Simulation summary

| compound | space group | system | functional | remark | result |
|---|---|---|---|---|---|
| clean a-InGaZnO4 slab | - | Cl atom (in Cl2HSi; bonded to Si) of reacted SiHCl3 (split into Cl2HSi (on O and Zn) and Cl (on Ga)), coverage 0.86 per nm² | PBEsol ΔSCF on r2SCAN+rVV10 geometries | its lab check passed, but had no case like this; one small patch, and a learned potential made the glass; other products may be lower | Cl 2p3/2 core-electron binding energy (CEBE) from the adsorbate-free substrate's vacuum level on a scale anchored to one measured line 205.75 eV |
| first intermediate in the aqueous cleavage of the Si-O bond of Si(OH)3-OSiH3 (a cluster model of SiO2) by HF2⁻ with NH4⁺ | - | 3 further explicit waters, etchant at 1 mol/L, its parts already together, associative path; at this point: adduct | B3LYP-D4/C-PCM | - | Si(central)–O(leaving) bond length 1.763 angstrom; silicon–fluorine distance in the new bond 1.730 angstrom; ∠(new bond, bond to LG) 178 deg |
| process H2O + Si(OH)2(SiH3)2 → Si(OH)3(SiH3) + SiH4 in the aqueous phase | - | undissociated molecules at 1 mol/L in pure water, no explicit solvent | LC-ωPBE-D3(BJ)/SMD//B3LYP-D4 | checked against only a few measurements | ΔG at 25 °C -113.1 kJ/mol |
| Cu | Fm-3m | solute Sn on the (111) surface, unreconstructed, with the B step (close-packed, with a triangular microfacet), on the vicinal (332) surface with terraces 11.7 Å wide, one Sn per 7.6 Å of step | RPBE on rescaled PBEsol geometries | not checked against measurements; sensitive to the k-mesh | E_terrace − E_step (total energies at the most stable site of each kind, positive if the step is preferred) 0.20 eV; step energy change Δβ per unit length (Sn moved from terrace to step) -25 meV/Å; base-10 logarithm of the occupation of the most favourable step site relative to the most favourable terrace site (dilute Boltzmann approximation, 25 °C) 3.3; base-10 logarithm of the occupation of the most favourable step site relative to the most favourable terrace site (dilute Boltzmann approximation, 200 °C) 2.1; base-10 logarithm of the occupation of the most favourable step site relative to the most favourable terrace site (dilute Boltzmann approximation, 400 °C) 1.5 |
| non-crystalline In-Zn oxide of metal composition In:Zn = 1:1 | - | In atom (bonded to 6 O at 2.13 to 2.28 Å), defect-free, quenched sample 4 | r2SCAN | such values missed their lab check, which had only other elements; a learned potential made the glass; the sign means little, as η is near 1 | C_Q(¹¹⁵In) -90 MHz; asymmetry parameter η of the electric field gradient tensor 0.99 |
| monoclinic P21/c ZrO2 doped with 3.12% Te on the cation sites | - | stress-free, one quasi-random Zr31TeO64 cell | PBEsol | not checked against measurements | ε∞ (mean) 5.38 |
| Al/Ru(0001) adlayer system with atomic Al | - | 1.02 nm² cell | rev-vdW-DF2 | not checked against measurements; lies above a mixture of thinner and denser layers in rev-vdW-DF2 | mean formation energy per adsorbate under Al-rich conditions (μ_Al of the bulk solid) at 3.9 nm⁻² -0.94 eV; mean formation energy per adsorbate under Al-rich conditions (μ_Al of the bulk solid) at 5.9 nm⁻² -1.10 eV; mean formation energy per adsorbate under Al-rich conditions (μ_Al of the bulk solid) at 7.9 nm⁻² -1.09 eV |
| As dangling bond (backed by one Al, one Ga and one In) near the interface of Al2O3 on As-terminated In0.5Ga0.5As(001) | - | 1.1 Å into the In0.5Ga0.5As from interface 1, the upper As-terminated (001) face of In0.5Ga0.5As against Al2O3, total charge 0, reaction: As-H → bare As + H in a nearby bond | r2SCAN + harmonic transition-state theory | one path at one site in one model; the bonds that change differ from those named; only H's modes are counted; no tunnelling; not checked against measurements | hydrogen/deuterium rate ratio of the forward reaction at 125 °C 2.7; hydrogen/deuterium rate ratio of the forward reaction at 400 °C 1.9; kH/kD for the reverse reaction at 125 °C 2.6; kH/kD for the reverse reaction at 400 °C 1.9 |
| process H2O + Si(OH)(CH2SiH3)3 → SiH3(CH3) + Si(OH)2(CH2SiH3)2 in the aqueous phase | - | undissociated molecules at 1 mol/L in pure water, no explicit solvent | DLPNO-CCSD(T)/CBS//B3LYP-D4 plus ωB97M-V/SMD solvation | checked against only a few measurements | ΔG at 25 °C -96.6 kJ/mol |
| the hcp Ru(0001) / Si-terminated fluorite CoSi2(111) junction | - | listed from the bottom up, matched at 13:7 surface cells, strained by up to 1%, each crystal's close-packed rows turned from the last one's by 5° | PBEsol | the same calculation in r2SCAN missed its lab check; an idealized interface | W_adh, CoSi2 on Ru 4.14 J m-2 |
| acid dissociation [MoO2(C2H3O2)(OH)(H2O)2] ⇌ [MoO3(C2H3O2)(H2O)]⁻ + H2O + H⁺ in aqueous solution | - | ligand, in any protonation state: acetate | PBE0-D3(BJ)/SMD//B3LYP-D4 with 12 explicit outer waters | the same calculation in ωB97M-V/SMD missed its lab check; the method's mean absolute error on like measurements is 2.2 log units | pK_a at 25 °C 2.9 |
| amorphous In-Ga-Zn-O (In:Ga:Zn = 1:1:2) | - | Zn atom (bonded to 4 O; 2.66 Å from the defect) at interstitial H (charge -1; as H on metal; nearest metals Zn at 1.7 Å, In at 1.9 Å, Zn at 2.7 Å, Ga at 2.9 Å and Zn at 3.4 Å) | HSE06 on r2SCAN geometries | such values missed their lab check; a learned potential made the glass; usually not the lowest form at this charge; includes a lasting rearrangement of the glass | ⁶⁷Zn quadrupolar coupling constant C_Q 27.2 MHz |
| otherwise clean silicon (001)-(2×1) surface | - | reaction GeH3* → GeH2* + H* (decomposition of an adsorbed fragment; the group's H moves to a surface Si atom that is three or more bonds from its site, and its Ge atom bonds to a surface Si atom that is two bonds from its site) at the two atoms of one dimer (Ge-GeH3 and Ge-H), 2.36 nm² cell | r2SCAN+rVV10 | this method missed its lab check on barriers; a bare dimer is flat rather than buckled in some state; a lower path may exist; a spin crossing wasn't calculated; a structure isn't fully relaxed | activation energy 0.57 eV; reverse barrier height Eb,rev 1.45 eV |
| the reaction CHCHCHCHC* → CHCHCH* + CHC* on Al/Ir-terminated IrAl(110) | - | - | RPBE//rev-vdW-DF2 | - | ETS − EIS, with the adsorbed reactant as initial state 0.88 eV |
| Ta2AlC | P63/mmc | point defect Cu_C | optB86b-vdW on r2SCAN geometries | not checked against measurements | defect formation energy of dissolved Cu, carbon chemical potential from diamond, Cu from its bulk 5.00 eV |
| splitting of chemisorbed SiCl3F into adsorbed SiCl2F and a chlorine adatom on Si-terminated Mo3Si(110) | - | - | rev-vdW-DF2 | this method missed its lab check; DFT didn't follow the whole path | ETS − EIS, with the adsorbed reactant as initial state 0.21 eV; transition-state energy referenced to the vapor-phase reactant -0.20 eV |
| substitutional Cl at the O site in a-InGaZnO with In:Ga:Zn = 5:1:6 | - | at an O site originally bonded to In at 2.14 Å, In at 2.20 Å, In at 2.21 Å, Fermi level at the conduction band minimum, against ½Cl2 and ½O2 | DD-PBE0 | a learned potential made the glass; not checked against measurements; one site in one model | defect formation energy E^f[X^q] for q = +1 1.23 eV |
| isolated neutral He–Mo diatomic system | - | lowest electronic state found, head-on collision, by centre-of-mass energy | scalar-relativistic PBE0 | not checked against measurements | turning-point distance for a collision energy of 1000 eV 0.2625 angstrom; turning-point distance for a collision energy of 3000 eV 0.1476 angstrom |
| polar orthorhombic (Pca21) HfO2 | - | clamped to the polar phase's (101) plane at -2% biaxial strain, in its own lowest orientation | r2SCAN+rVV10 | not checked against measurements | smallest pseudocubic lattice constant 4.918 angstrom; bpc (apc ≤ bpc ≤ cpc) 5.036 angstrom; longest edge of the pseudocubic cell 5.229 angstrom |
| acetic acid adsorbed on GaN(0001), with NH2 on three in four of the top Ga atoms and NH3 on the rest | - | coverage 0.95 per nm², intact | r2SCAN+rVV10 | the slab has an unscreened polarization field; at best metastable, as a reacted form is lower in r2SCAN+rVV10 | E_def(surface) 0.13 eV; adsorbate distortion energy 0.11 eV; interaction energy of the deformed adsorbate and surface -0.89 eV; E_ads,nl (nonlocal dispersion part of the adsorption energy) -0.18 eV |
| PhEt adsorbed on Mo(111) | - | PhEt: ethylbenzene | RPBE//rev-vdW-DF2 | the same calculation in rev-vdW-DF2 missed its lab check | adsorption energy E_ads (negative = bound) -0.08 eV; formation energy relative to CH4(g) and H2(g) 8.40 eV |
| the gas-phase reaction Zn(SiH3)2 → Zn(SiH3) + SiH3 | - | - | CCSD(T)//PBE0-D3(BJ) | - | enthalpy of bond dissociation at 298 K 283.3 kJ/mol |
| Mo self-diffusion along the coincidence interface of Mo(110) with TiN(001) | - | matched at 12:10 surface cells, rotated by 26.2°, TiN strained by -1.9% and -4.1% | RPBE | the same calculation in r2SCAN missed its lab check; an idealized interface | V_Mo formation energy 1.37 eV; molybdenum self-interstitial formation energy 1.22 eV |
| Al(Me-amd)(CH3)* on mixed Al/Ni-terminated NiAl(110) | - | Me-amd: N,N'-dimethylacetamidinate | rev-vdW-DF2 | - | minimum bond length from adsorbed-species aluminum to surface nickel 2.34 angstrom; nearest-neighbour distance from adsorbate Al to surface Al 2.96 angstrom; minimum bond length from adsorbed-species nitrogen to surface aluminum 2.23 angstrom; d_max(Al-C) within the adsorbate 2.44 angstrom; d_max(Al-N) within the adsorbate 2.02 angstrom; d_max(C-N) within the adsorbate 1.47 angstrom |
| Si52N56H16 model of Si-rich a-SiN:H with 13% hydrogen content | - | reaction Si-N + HF → Si-F + H-N of one molecule with one Si-N bond, at one 1.75 Å bond picked for a low transition state, with the attacked Si bonded to 3 N and 1 Si, and the leaving N to 3 Si at angles of 113° and 116° to the bond | r2SCAN+rVV10 | this method missed its lab check on reaction energies; the glass is a bond-switching model; the attacked bond doesn't fully break | free energy change of the reaction at 25 °C with every gaseous species at 1 bar -0.36 eV; free energy change of the reaction at 400 °C with every gaseous species at 1 bar 0.22 eV; free energy change of the reaction at 900 °C with every gaseous species at 1 bar 0.97 eV |
| gaseous WF3⁻ | - | triplet, anion of: tungsten trifluoride | ωB97X-D3(BJ) | - | vibrational wavenumber in the harmonic approximation (mode 1 out of 6, lowest first) 117 cm-1; vibrational wavenumber in the harmonic approximation (mode 2 out of 6, lowest first) 121 cm-1; vibrational wavenumber in the harmonic approximation (mode 3 out of 6, lowest first) 150 cm-1; vibrational wavenumber in the harmonic approximation (mode 4 out of 6, lowest first) 607 cm-1; vibrational wavenumber in the harmonic approximation (mode 5 out of 6, lowest first) 607 cm-1; vibrational wavenumber in the harmonic approximation (mode 6 out of 6, lowest first) 619 cm-1 |
| SrAg | Pnma | r2SCAN structure, axes b < c < a | LAK + Boltzmann transport with a constant relaxation time | the same calculation in r2SCAN missed its lab check on Hall coefficients for a constant mean free path | ordinary RH at 295 K (H ∥ a, low-field limit, negative if electron-like) 3.66 ×10⁻¹⁰ m³/C; normal Hall coefficient at 295 K (low field along b, negative for n-type conduction) -0.825 ×10⁻¹⁰ m³/C; ordinary weak-field Hall coefficient at 295 K with the field along the c axis (negative for electron-like carriers) 1.95 ×10⁻¹⁰ m³/C; direction-averaged ordinary low-field Hall coefficient RH at 295 K (negative for electrons) 1.59 ×10⁻¹⁰ m³/C |
| the gas-phase dissociative ionization e⁻ + RuF2(NH2) → RuF(NH2)⁺ + F + 2 e⁻ | - | - | ωB97M-V//ωB97X-D3(BJ) | not checked against measurements; a ground state's spin is unsure | thermodynamic threshold (T = 0 K) 12.69 eV |
| tetragonal (P42/nmc) Hf0.5Zr0.5O2 with Ca on 9.38% of the cation sites and compensating vacancies on 4.69% of the O sites | - | stress-free, one quasi-random Zr15Hf14Ca3O61 cell | r2SCAN+rVV10 | the tetragonal cell is distorted, and is tetragonal only on average; nearer to cubic than to tetragonal | volume per cation site 33.50 Å³ |
| wurtzite AlN with 4.17% Gd on the cation sublattice | - | stress-free, one quasi-random Al46Gd2N48 cell | r2SCAN+rVV10 | not checked against measurements | a lattice parameter 3.134 angstrom; c lattice parameter 5.010 angstrom |
| non-crystalline Ga-Zn oxide of metal composition Ga:Zn = 1:5 | - | Zn atom (bonded to 4 O; 3.62 Å from the defect) at an O vacancy (charge 0; the missing O was bonded to 1 Ga and 2 Zn; nearest metals Ga at 1.6 Å, Zn at 1.6 Å, Zn at 1.7 Å, Zn at 3.2 Å and Ga at 3.3 Å) | r2SCAN | such values missed their lab check; a learned potential made the glass | ⁶⁷Zn quadrupolar coupling constant C_Q 23.2 MHz; asymmetry parameter η of the electric field gradient tensor 0.13 |
| amorphous In-Ga-Zn-O (In:Ga:Zn = 1:2:1) | - | O atom (bonded to 1 In, 1 Ga and 1 Zn at 1.86 to 2.12 Å), defect-free, quenched sample 4 | r2SCAN | such values missed their lab check; a learned potential made the glass | ¹⁷O quadrupole coupling constant (C_Q) 3.93 MHz; asymmetry parameter η of the electric field gradient tensor 0.55 |